Simulation summary

Formula	Case	Theory	Remark	³⁹K isotropic hyperfine parameter a [MHz]	Anisotropic ³⁹K hyperfine constant b (A∥ = a + 2b) [MHz]
α-quartz SiO2	complex formed by the potassium interstitial and magnesium replacing silicon, charge 0, spin 1/2, about C1 symmetry, nucleus: K with 9 O at 2.43 to 3.07 Å and 1 Mg at 2.78 Å, part of the defect, 4.28 Å from the atom with the most spin	r²SCAN on HSE06 geometries	HSE06, which gave the structure, may spread the hole too far; the isotropic part lacks core polarization	2.65	0.91